crystal, system, theory, remark, quadrupole coupling C_Q of ⁷¹Ga [MHz]
low-density a-InGaZnO4 (ρ = 5.24 g/cm³), "Ga atom (bonded to 4 O; 3.96 Å from the defect) at interstitial H (charge -1; as H on metal; nearest metals In at 1.8 Å, In at 2.8 Å, Ga at 3.0 Å, Zn at 3.2 Å and In at 3.3 Å)", HSE06 on r2SCAN geometries, "such values missed their lab check; a learned potential made the glass; usually not the lowest form at this charge; includes a lasting rearrangement of the glass; the sign means little, as η is near 1", -19.8